SiO2 on Si3N4 (model 2), N atom (bonded to 1 H at 1.01 Å and 2 Si at 1.69 to 1.71 Å; 1.0 Å into the amorphous Si3N4 from the interface) in a stack
functional: r2SCAN ΔSCF on HSE06 geometries
remark: atoms' shifts narrowly missed their lab check; one small model of the interface
N 1s binding energy shift relative to the average inside the amorphous Si3N4: 0.66 eV